We ran PBEsol on r²SCAN geometries on P-for-Ni substitution in amorphous Ni₆₀Nb₄₀ (arithmetic mean over sites) (remark: not checked against measurements; a learned potential made the glass; only 2 sites gave a value; sites were chosen for an easy hop of the host's atom) and found that its vacancy-mediated migration barrier into an adjacent Ni vacancy is 0.23 eV.
When B-for-Ni substitution in amorphous Ni₆₀Nb₄₀ (arithmetic mean over sites) is calculated with PBEsol on r²SCAN geometries (remark: not checked against measurements; a learned potential made the glass; only 2 sites gave a value; sites were chosen for an easy hop of the host's atom), the vacancy-mediated migration barrier into an adjacent Ni vacancy is 0.50 eV.